DFT results

amorphous HfO2 loaded with 0.8 nm⁻² HF, starting from the bare surface, recoil ejection of HfF from the surface, 27.29 eV kick of the HfF group as a whole away from the surface along its normal, attached through 5 Hf-O bonds, Hf 2.00 Å below the topmost atom, 1.19 nm² cell at 0 K, one trajectory, fragment = kicked atoms with any co-departing ligands, minus dropped ones by r2SCAN molecular dynamics (remark: a learned potential made the glass) -> magnetization inside the outgoing fragment's atomic spheres at 10.3 fs 0.00 μB, magnetization inside the outgoing fragment's atomic spheres at 20.8 fs 0.00 μB, magnetization inside the outgoing fragment's atomic spheres at 31.3 fs 0.00 μB, magnetization inside the outgoing fragment's atomic spheres at 44.8 fs 0.00 μB, magnetization inside the outgoing fragment's atomic spheres at 58.3 fs 0.00 μB, magnetization inside the outgoing fragment's atomic spheres at 73.3 fs 0.00 μB